DFT results

Mg-decorated Σ5 (210)[001] symmetric tilt grain boundary in bcc Mo, 1.13 at/nm² of solute by r2SCAN (remark: this method missed its lab check) -> strongest-binding-site segregation energy, relative to the most stable site in bulk Mo (negative if bound) -0.64 eV